{"formula": "Ti2Ag3", "sg": "I4/mmm", "xc": "HSE06", "calculated band gap [eV]": 0.0}
{"formula": "CoPdNi", "sg": "C2/m", "case": "(001) surface, 10.1 Å film", "xc": "r²SCAN", "calculated band gap [eV]": 0.0}
{"formula": "La3B2N4(100)", "sg": "Immm", "case": "7.2 Å slab", "xc": "HSE06", "calculated band gap [eV]": 0.0}
{"formula": "Rb3Na2AuSb2", "sg": "R-3m", "xc": "HISS", "calculated band gap [eV]": 1.6}